First-principles data

PET-OMat-S (machine-learned potential) gives body-centered cubic Sn a total energy with respect to the diamond structure of 62.75 meV/atom.
MEAM (force field) predicts that lonsdaleite Si has a total energy with respect to the diamond structure of 2.55 meV/atom.